First-principles data

| formula | case | theory | remark | result |
|---|---|---|---|---|
| amorphous In-Ga-Zn oxide (In:Ga:Zn = 1:1:4) | O atom (bonded to 2 In, 1 Ga and 1 Zn; 3.88 Å from the defect) at an O vacancy with one H 3.0 Å away (charge -1; as H on metal; the missing O was bonded to 1 In and 2 Zn; the metals nearest to the vacant site are In at 1.5 Å, Zn at 1.7 Å, Zn at 2.6 Å, Ga at 3.1 Å and Zn at 3.1 Å) | HSE06 on r2SCAN geometries | such values missed their lab check; a learned potential made the glass; metals trap two of the electrons, and in HSE06 such forms are almost never as stable as charge +1; the sign means little, as η is near 1 | C_Q(¹⁷O) 2.95 MHz |
| amorphous In-Zn-O with In:Zn = 2:1 | O atom (bonded to 3 In at 2.05 to 2.11 Å), defect-free, quenched sample 4 | LAK on r2SCAN geometries | such values missed their lab check; a learned potential made the glass | C_Q(¹⁷O) 3.25 MHz |
| amorphous In-Ga-O with In:Ga = 1:5 | O atom (bonded to 3 Ga at 1.85 to 1.92 Å), defect-free, quenched sample 7 | r2SCAN with semicore states | such values missed their lab check; a learned potential made the glass | C_Q(¹⁷O) 6.78 MHz |
| amorphous Ga-Zn-O with Ga:Zn = 2:1 | O atom (bonded to 2 Ga and 1 Zn; 2.82 Å from the defect) at interstitial H (charge -1; as H on metal; nearest metals Ga at 1.6 Å, Zn at 1.8 Å, Ga at 2.9 Å, Ga at 3.2 Å and Zn at 3.2 Å) | LAK on r2SCAN geometries | such values missed their lab check; a learned potential made the glass; usually not the lowest form at this charge | C_Q(¹⁷O) 4.65 MHz |
| amorphous multicomponent oxide with In, Ga and Zn cations in a mole ratio of 5:1:6 | O atom (bonded to 2 In and 2 Zn; 3.47 Å from the defect) at an O vacancy holding one H (charge +1; as H on metal; the missing O was bonded to 2 In and 1 Ga; nearest metals Ga at 1.8 Å, In at 2.5 Å, In at 2.5 Å, Zn at 3.2 Å and In at 3.6 Å) | LAK on r2SCAN geometries | such values missed their lab check; a learned potential made the glass | C_Q(¹⁷O) 4.12 MHz |
| amorphous Ga-Zn oxide (Ga:Zn = 5:1) | O atom (bonded to 4 Ga; 3.01 Å from the defect) at an O vacancy (charge +2; the missing O was bonded to 3 Ga; nearest metals Ga at 1.8 Å, Ga at 2.0 Å, Ga at 2.4 Å, Ga at 3.2 Å and Ga at 3.2 Å) | r²SCAN | such values missed their lab check; a learned potential made the glass | C_Q(¹⁷O) -2.99 MHz; electric field gradient asymmetry parameter 0.29 |
| amorphous multicomponent oxide with In, Ga and Zn cations in a mole ratio of 2:1:3 | O atom (bonded to 2 In and 1 Ga; 3.54 Å from the defect) at an O vacancy (charge 0; the missing O was bonded to 3 In and 1 Zn; nearest metals In at 1.7 Å, Zn at 1.9 Å, In at 2.5 Å, In at 2.6 Å and In at 3.2 Å) | HSE06 on r2SCAN geometries | such values missed their lab check; a learned potential made the glass; includes a lasting rearrangement of the glass | C_Q(¹⁷O) 5.22 MHz |
| amorphous In-Zn-O with In:Zn = 1:2 | O atom (bonded to 2 In and 2 Zn; 3.71 Å from the defect) at an O vacancy (charge +2; the missing O was bonded to 2 In and 2 Zn; nearest metals Zn at 1.7 Å, In at 2.2 Å, In at 2.3 Å, Zn at 2.9 Å and Zn at 3.2 Å) | r²SCAN | such values missed their lab check; a learned potential made the glass | C_Q(¹⁷O) 1.63 MHz; electric field gradient asymmetry parameter 0.35 |